compound  symmetry  theory  remark  formation enthalpy [eV/atom]  measured
orthorhombic LaScO3  Pnma  DFT-PBE  doubtful: it includes the strain energy of another functional's geometry  -3.58  -
WTe2  Pmn21  PBE+D3(BJ)  -  -0.09  formation enthalpy = -38 kJ/mol (single crystal, 298.15 K, fluorine combustion calorimetry)
monoclinic Al6P2As3Sb  Cm  DFT-PBEsol  -  -0.40  -
rhombohedral MoSn2S6  R-3  PET-OMat-S (machine-learned potential)  doubtful: it includes the strain energy of another functional's geometry  -0.39  -